Calculated properties

DFT-r2SCAN gives an O atom (bonded to 2 Ga and 1 Zn; 3.94 Å from the defect) at interstitial H (charge +1; as a hydroxyl; nearest metals Ga at 2.3 Å, Ga at 2.6 Å, In at 2.7 Å, Ga at 2.9 Å and Ga at 3.1 Å) in amorphous InGaZnO4 with a low mass density of 4.75 g cm⁻³ (remark: not checked against measurements; a learned potential made the glass; includes a lasting rearrangement of the glass; without the cell's charged background, about 0.2 eV higher per unit of positive charge; with the core hole its sign may differ) an initial-state contribution to the O 1s binding energy shift from the average over O atoms in the defect-free film of 0.34 eV and an initial-state O 1s core-level shift (CLS) from the same atom's binding energy in the pristine structure of 0.21 eV.